Calculated properties

According to r2SCAN, B at a vacancy trap on the Al sublattice of Al₂Cu (I4/mcm, no. 140) (B next to 4 Al and 4 Cu, including the vacancy's formation, B taken from B2H6 with release of H2, removed Al referred to the pure element) (remark: not checked against measurements) has a solution energy (without zero-point energy) of 2.04 eV and a solution energy (with zero-point energy) of 1.67 eV.
According to RPBE on r²SCAN geometries, substitutional aluminum on the zirconium site (AlZr) in NZr (Fm3̄m, no. 225) (remark: not checked against measurements) has a solution energy (against bulk Al and bulk Zr) of 2.32 eV.
According to PBEsol on r²SCAN geometries, Mo on Si's site in Ti5Si3 (P63/mcm) (remark: not checked against measurements) has a solution energy (against bulk Mo and bulk Si) of 3.21 eV.
According to PBEsol on rescaled r²SCAN geometries, boron at an interstitial site (Bᵢ) in Ni₃Si (Pm3̄m, no. 221) (most stable site, B next to 6 Ni, B taken from α-rhombohedral B) (remark: not checked against measurements) has a solution energy (without zero-point energy) of 0.80 eV.
According to PBEsol on r²SCAN geometries, substitutional cobalt on the nitrogen site (Co_N) in NV₂ (P3̄1m, no. 162) (the lowest of the inequivalent sites) (remark: not checked against measurements) has a solution energy (against bulk Co and N2) of 5.59 eV.
At the RPBE on rescaled r²SCAN geometries level, carbon at an interstitial site (Cᵢ) in Al₃Ti (I4/mmm, no. 139) (most stable site, C next to 4 Al and 2 Ti, C taken from diamond) (remark: not checked against measurements) shows a solution energy (without zero-point energy) of 0.42 eV.
At the r²SCAN+rVV10 level, one Ne atom in amorphous phase of TiO₂ (at one cell's lowest site, centred 2.27 Å from the nearest atom of the undisturbed glass, closest contact Ne to O 2.43 Å) (remark: not checked against measurements; a learned potential made the glass) shows a solution energy (from the free gas, negative if bound) of 0.21 eV and a zero-point correction to the solution energy of 0.03 eV.
At the r²SCAN+rVV10 level, one CH4 molecule in hydrogenated a-SiC containing 42 atom % H (Si₄₀C₄₄H₆₀ supercell) (at one cell's lowest site, centred 2.35 Å from the nearest atom of the undisturbed glass, closest contact H to H 1.90 Å) (remark: not checked against measurements; the glass is a bond-switching model) shows a solution energy (from the free gas, negative if bound) of -0.13 eV and a zero-point correction to the solution energy of 0.06 eV.
According to RPBE on r²SCAN geometries, Li on Si's site in TaSi2 (P6222) (remark: not checked against measurements) has a solution energy (against bulk Li and bulk Si) of 0.74 eV.
At the r²SCAN on r²SCAN+rVV10 geometries level, one NH3 molecule in silicon oxycarbide (amorphous, 9 at% C, 0 at% H, model formula Si₄₂C₁₀O₆₄) (at one cell's lowest site, centred 2.29 Å from the nearest atom of the undisturbed glass, closest contact N to Si 1.96 Å) (remark: not checked against measurements; the glass is a bond-switching model; for the intact gas, which may also react with the glass) shows a solution energy (from the free gas, negative if bound) of -1.13 eV.
At the RPBE on r²SCAN geometries level, Ti on Rh's site in Rh (Fm-3m) (remark: not checked against measurements) shows a solution energy (against bulk Ti) of -2.36 eV.
At the PBEsol on r²SCAN geometries level, Co on N's site in Mo2N (I41/amd) (rich limits set by the pure elements or spontaneous vacancies, ignoring other compounds) (remark: not checked against measurements; the host's order may not be its lowest; the perfect host can distort, which makes this less sure) shows a solution energy (Mo-rich, Co from bulk Co) of 3.63 eV and a solution energy (N-rich, Co from bulk Co) of 4.22 eV.
According to r²SCAN+rVV10 on rescaled r²SCAN geometries, interstitial Br in W (Im-3m) (most stable site, Br next to 5 W, host W displaced off the lattice sites, Br taken from HBr with release of H2) (remark: not checked against measurements; the small cell strains the interstitial, raising its energy) has a solution energy (without zero-point energy) of 11.93 eV and a solution energy (with zero-point energy from r2SCAN) of 11.96 eV.
At the r²SCAN on r²SCAN+rVV10 geometries level, one He atom in Si₂₇C₁₈O₄₅H₅₄ supercell representing low-k OSG (SiCOH) with 2 terminal methyls per 3 Si (at one cell's lowest site, centred 3 Å from the nearest atom of the undisturbed glass, closest contact He to H 3.01 Å) (remark: not checked against measurements; the glass is a bond-switching model) shows a solution energy (from the free gas, negative if bound) of -0.01 eV.
At the r²SCAN+rVV10 level, one HF molecule in a-SiOCN (11 at.% H, Si₄₀O₄₀N₁₈C₁₀H₁₄ supercell) (at one cell's lowest site, centred 1.83 Å from the nearest atom of the undisturbed glass, closest contact H to N 1.45 Å) (remark: not checked against measurements; the glass is a bond-switching model; for the intact gas, which may also react with the glass) shows a solution energy (from the free gas, negative if bound) of -0.83 eV and a zero-point correction to the solution energy of 0.05 eV.
According to PBEsol on r²SCAN geometries, an extra Mo atom in phosphosilicate glass with one P to eight Si (charge +1, Fermi level at mid-gap, mean over cells' lowest sites) (remark: not checked against measurements; the glass is a bond-switching model; this method may prefer other sites) has a solution energy (against bulk Mo) of 4.23 eV and a solution energy (against a free Mo atom) of -2.89 eV.
According to r²SCAN+rVV10 on rescaled r²SCAN geometries, C trapped at a vacancy of Ru in RuSi (Pm-3m) (C next to 2 Si and 3 Ru, including the vacancy's formation, C taken from CH4 with release of H2, removed Ru referred to the pure element) (remark: not checked against measurements) has a solution energy (without zero-point energy) of 5.84 eV and a solution energy (with zero-point energy from r2SCAN) of 5.30 eV.
According to RPBE on r²SCAN geometries, Mn on Si's site in TiSi2 (Fddd) (remark: not checked against measurements) has a solution energy (against bulk Mn and bulk Si) of 1.33 eV.
At the r2SCAN level, an extra Ga atom in organosilicate glass (SiCOH) with CH2 as a quarter of its bridges (charge +2, Fermi level at mid-gap, mean over cells' lowest sites) (remark: not checked against measurements; the glass is a bond-switching model) shows a solution energy (against bulk Ga) of 5.27 eV and a solution energy (against a free Ga atom) of 2.43 eV.
According to r²SCAN on r²SCAN+rVV10 geometries, one Ne atom in amorphous phase of HfO₂ (at one cell's lowest site, centred 2.54 Å from the nearest atom of the undisturbed glass, closest contact Ne to O 2.60 Å) (remark: not checked against measurements; a learned potential made the glass) has a solution energy (from the free gas, negative if bound) of 0.20 eV.
At the PBE0-D3(BJ) on r²SCAN+rVV10 geometries level, one triplet O2 molecule in normal-density SiO₂ continuous random network generated by bond switching (at one cell's lowest site, centred 2.81 Å from the nearest atom of the undisturbed glass, closest contact O to O 2.87 Å) (remark: not checked against measurements; the glass is a bond-switching model; the search can miss sites where the gas takes an electron or reacts; a structure isn't fully relaxed) shows a solution energy (from the free gas, negative if bound) of -0.19 eV.
According to r2SCAN, substitutional silver on the tantalum site (AgTa) in N₅Ta₄ (I4/m, no. 87) (rich limits set by the pure elements or spontaneous vacancies, ignoring other compounds) (remark: not checked against measurements) has a solution energy (Ta-rich, Ag from bulk Ag) of 5.07 eV and a solution energy (N-rich, Ag from bulk Ag) of 3.11 eV.
According to PBEsol on r²SCAN geometries, silicon on a lattice site (SiTa) in Ta (Im3̄m, no. 229) (remark: not checked against measurements) has a solution energy (against bulk Si) of -0.54 eV.
According to PBEsol on r²SCAN geometries, interstitial Al in Ti3SiC2 (P63/mmc) (remark: not checked against measurements; a lower, disordered structure isn't counted; it pushes an atom of Si off its site) has a solution energy (against bulk Al) of 1.52 eV.
At the HSE06 on r²SCAN geometries level, an additional ruthenium atom in an amorphous SiOCN matrix containing 11% hydrogen (charge +2, Fermi level at mid-gap, mean over cells' lowest sites) (remark: not checked against measurements; the glass is a bond-switching model) shows a solution energy (against a free Ru atom) of -0.02 eV.
According to PBEsol on r²SCAN geometries, substitutional ruthenium on the carbon site (RuC) in CTi (Fm3̄m, no. 225) (rich limits set by the pure elements or spontaneous vacancies, ignoring other compounds) (remark: not checked against measurements) has a solution energy (Ti-rich, Ru from bulk Ru) of 5.28 eV and a solution energy (C-rich, Ru from bulk Ru) of 5.95 eV.
According to optB86b-vdW on r²SCAN geometries, Cu on Si's site in WSi2 (I4/mmm) (rich limits set by the pure elements or spontaneous vacancies, ignoring other compounds) (remark: not checked against measurements; may not be converged with the cell's size) has a solution energy (W-rich, Cu from bulk Cu) of 0.57 eV and a solution energy (Si-rich, Cu from bulk Cu) of 1.03 eV.
According to PBEsol on r²SCAN geometries, Ti on Si's site in CoSi2 (Fm-3m) (rich limits set by the pure elements or spontaneous vacancies, ignoring other compounds) (remark: not checked against measurements) has a solution energy (Co-rich, Ti from bulk Ti) of -0.84 eV and a solution energy (Si-rich, Ti from bulk Ti) of 0.03 eV.
At the HSE06 on r²SCAN geometries level, an extra Mo atom in amorphous SiO2 with one OH group to six Si (charge +3, Fermi level at mid-gap, mean over cells' lowest sites) (remark: not checked against measurements; the glass is a bond-switching model; the glass settled further in some cells) shows a solution energy (against a free Mo atom) of 0.72 eV.
At the optB86b-vdW on r²SCAN geometries level, nickel on a lattice site (NiZr) in Zr (P6₃/mmc, no. 194) (remark: not checked against measurements) shows a solution energy (against bulk Ni) of 0.44 eV.
At the optB86b-vdW on r²SCAN geometries level, aluminum at an interstitial site (Alᵢ) in NTi₂ (P4₂/mnm, no. 136) (remark: not checked against measurements) shows a solution energy (against bulk Al) of 4.36 eV.
At the PBE0-D3(BJ) on r²SCAN+rVV10 geometries level, one He atom in amorphous Ga2O3 (at one cell's lowest site, centred 2.44 Å from the nearest atom of the undisturbed glass, closest contact He to Ga 2.46 Å) (remark: not checked against measurements; a learned potential made the glass) shows a solution energy (from the free gas, negative if bound) of 0.27 eV.